DFT results

Crystal & Space group & System & Method & Remark & Result \\
\hline
rhombohedral ordered Sc0.2In0.6Ga0.2N & R3m, No. 160 & -1.5% (0001) biaxial strain & PET-MAD-S 1.6+D3(BJ) (machine-learned potential) & - & strain energy Es 6.041 meV/atom; mean in-plane normal stress in the tension-positive convention -4.589 GPa \\
orthorhombic CaS3 & Aea2, No. 41 & (001) in-plane biaxial strain of -2.25%, no out-of-plane cell relaxation & r²SCAN & - & strain energy Es 7.296 meV/atom; mean in-plane normal stress in the tension-positive convention -2.450 GPa \\
B3 MgSe & - & under +3.6% shear between [001] and [110] & WC & - & strain energy Es 2.330 meV/atom; stress in shear 0.791 GPa \\
tetragonal AgZn2InO4 & I-42m, No. 121 & -3% axial strain along [110] at fixed cross-section & GGA-PBEsol & - & strain energy Es 6.230 meV/atom; longitudinal stress in uniaxial tension (+) or compression (−) -4.917 GPa \\
cubic KSrRhH6 & F-43m, No. 216 & +1% (110) biaxial strain & GGA-PBEsol & - & strain energy Es 0.523 meV/atom; mean in-plane normal stress in the tension-positive convention 0.663 GPa \\
tetradymite-type Sb2SeTe2 & R-3m, No. 166 & under +2.25% shear between [1-100] and [0001] & sX-LDA & - & strain energy Es 1.088 meV/atom; stress in shear 0.517 GPa \\
orthorhombic B3As2Sb & Imm2, No. 44 & +1.2% (010) biaxial strain & PET-OMat-S (machine-learned potential) & - & strain energy Es 3.949 meV/atom; mean in-plane normal stress in the tension-positive convention 3.318 GPa \\
cubic NbCoNiAl & F-43m, No. 216 & +1% axial strain in the [111] direction & HSE & doubtful & strain energy Es 1.263 meV/atom; longitudinal stress in uniaxial tension (+) or compression (−) 2.953 GPa \\
elpasolite K2LiAlH6 & - & (001) in-plane biaxial strain of +1.6%, no out-of-plane cell relaxation & GGA-PBEsol & - & strain energy Es 1.328 meV/atom; mean in-plane normal stress in the tension-positive convention 1.115 GPa \\
GaAlS3 & Cc & +1.5% uniaxial strain along [001] & r²SCAN & - & strain energy Es 1.303 meV/atom; longitudinal stress in uniaxial tension (+) or compression (−) 1.287 GPa \\
tetragonal Cu2ScAlSe4 & I-42m, No. 121 & +1.5% (001) biaxial strain & BLYP & - & strain energy Es 2.307 meV/atom; mean in-plane normal stress in the tension-positive convention 1.006 GPa \\
MgTa2O6 & P42/mnm & +3% biaxial strain in the (001) plane & r²SCAN & - & strain energy Es 21.80 meV/atom; mean in-plane normal stress in the tension-positive convention 9.798 GPa \\